{"compound": "In₂AsN", "space_group": "P-4m2", "method": "DFT (r2SCAN)", "energy of mixing from InAs and InN in the F-43m structure [meV/atom]": 211.9}
{"compound": "In₄As₃N", "space_group": "P-43m", "method": "PBE+D3(BJ)", "remark": "doubtful: it includes the strain energy of another functional's geometry", "energy of mixing from InAs and InN in the F-43m structure [meV/atom]": 118.9}